Calculated properties

compound & symmetry & case & functional & remark & result & measured \\
\hline
RuZn$_2$Si & P6$_3$/mmc, No. 194 & (10$\bar{1}$0) surface plane, 10.3 Å slab & HSE06 & doubtful & mean density of states in a window of roughly ±0.2 eV centred on E$_F$ 0.340 states/eV per atom & - \\
AcLa$_2$O$_4$I & P4/mmm, No. 123 & - & MS0 & - & calculated band gap 3.3 eV & - \\
Sn$_3$Ge$_8$Si & Cm, No. 8 & neutral germanium vacancy (site 8 of 8), 36-atom simulation cell & HSE06 & - & calculated energy of the lowest unoccupied state relative to the highest occupied state 0.000 eV & - \\
Ni$_3$PtS$_4$ & Fmmm, No. 69 & - & r2SCAN & - & average distance between Ni and its 4 nearest neighbours 2.196 Å & - \\
CrV$_2$WN$_4$ & P$\bar{6}$m2, No. 187 & sulfur on the nitrogen site (next to 3 V and 3 W), 1 in every 16 substituted & r2SCAN+rVV10 & - & substitutional energy 3.1 eV & - \\
TaNbRu$_5$Co & P4/mmm, No. 123 & neutral niobium-on-tantalum antisite, 32-atom supercell, referenced to the pure elements & r2SCAN+rVV10+SOC & - & defect formation enthalpy ΔH$_f$ 0.3 eV & - \\
LaPdNiSb$_2$ & P4/nmm, No. 129 & (100) surface plane, 9.1 Å slab & PBEsol & - & mean density of states in a window of roughly ±0.2 eV centred on E$_F$ 0.577 states/eV per atom & - \\
Ti$_2$ZrMoC$_4$ & R3m, No. 160 & lutetium on the zirconium site, 1 in every 4 substituted & MACE-MPA-0 (machine-learned potential) & - & substitutional energy 0.8 eV & - \\
Ga$_8$Te$_5$S$_3$ & P3m1, No. 156 & antimony on the sulfur site (site 2 of 3), 1 in every 9 substituted & PBE0 & doubtful & total magnetic moment per cell 1 Bohr magnetons & - \\
MnCo4Ni8 & C2/m & - & HSE06 & doubtful: it includes the strain energy of another functional's geometry & E$_{form}$ -0.1 eV per atom & - \\
Au$_6$InSn$_3$ & Cmc2$_1$, No. 36 & neutral tin vacancy (5-fold site), 40-atom simulation cell & PBEsol & - & mean outward relaxation of the nearest neighbours around the defect -0.095 Å; max. displacement of host atoms 0.688 Å & - \\
A-type Y2O3 & P-3m1 & (10-11) surface, 22.1 Å film & r2SCAN & - & E$_{vac}$ − E$_{CBM}$ 1.0 eV & Y2O3 (Ia-3): electron affinity = 1.84 eV \\
BeZn$_3$S$_2$Se$_2$ & R3m, No. 160 & (11$\bar{2}$0) surface plane, 7.6 Å slab & r2SCAN+D3(BJ)-ATM & - & calculated E$_g$^dir 3.079 eV & - \\
SO3 & P21/c & Se substituting for S, 1 in 8 & r2SCAN+rVV10 & - & substitutional energy 3.1 eV & - \\
Hf4CrN4 & I4/m & - & PBEsol & - & mean atomic volume 12 Å3/atom & - \\
Pt4I3Br9 & P1 & - & r2SCAN & - & CBM effective mass 0.55 mₑ & - \\